Simulation summary

Task: estimate the r²SCAN result for RhCo<sub>2</sub>Sc<sub>6</sub> [Immm, No. 71].
Answer: bulk modulus 87 GPa

Task: estimate the r²SCAN+rVV10 result for Cd<sub>2</sub>Hg<sub>2</sub>MgTe<sub>5</sub> [I-4m2, No. 119].
Answer: bulk modulus 42 GPa

Q: What does r²SCAN give for MgRhSn2 [Cmcm]?
A: The bulk modulus is 94 GPa.

Q: What does r²SCAN give for SnAlZn<sub>2</sub>Rh<sub>4</sub> [P4/mmm, No. 123]?
A: The bulk modulus is 200 GPa.

Task: estimate the r²SCAN+rVV10 result for Sn<sub>2</sub>La<sub>5</sub>Te<sub>2</sub> [Cmce, No. 64].
Answer: bulk modulus 53 GPa

Task: estimate the r²SCAN result for Zr3Pt4Sb4 [I-42m].
Answer: bulk modulus 123 GPa

Task: estimate the r²SCAN result for Ca4PdAg3 [Pmm2].
Answer: bulk modulus 42 GPa

Task: estimate the r²SCAN+rVV10 result for NiP<sub>2</sub>Se<sub>6</sub> [C2, No. 5].
Answer: bulk modulus 26 GPa

Task: estimate the r²SCAN result for SrAg2Al3 [P6/mmm].
Answer: bulk modulus 76 GPa

Q: What does r²SCAN give for SrAgIn4 [Cmcm]?
A: The bulk modulus is 47 GPa.

Q: What does r²SCAN+U give for tokyoite (Ba<sub>2</sub>MnV<sub>2</sub>O<sub>9</sub>H)?
A: The bulk modulus is 80 GPa.

Task: estimate the r²SCAN+rVV10 result for C<sub>7</sub>H<sub>8</sub>ClNO<sub>6</sub> [P-1, No. 2].
Answer: bulk modulus 17 GPa

Task: estimate the r²SCAN result for strontium oxide [P6<sub>3</sub>/mmc, No. 194].
Answer: bulk modulus 75 GPa
In experiments on SrO (Fm-3m), the bulk modulus is 91 GPa.

Task: estimate the r²SCAN result for SnMgYb [P-62m, No. 189].
Answer: bulk modulus 49 GPa

Task: estimate the r²SCAN result for Al<sub>3</sub>Li<sub>4</sub>Ge<sub>3</sub>O<sub>12</sub>Br [P-43n, No. 218].
Answer: bulk modulus 56 GPa

Task: estimate the r²SCAN result for Sr2CoPdN [P4/mmm].
Answer: bulk modulus 71 GPa